O$_{4}$SeTeY$_{4}$ [Cmmm] by DFT (PBE) -> mean nearest-neighbour (NN) distance of selenium for a coordination number of 22 3.647 angstrom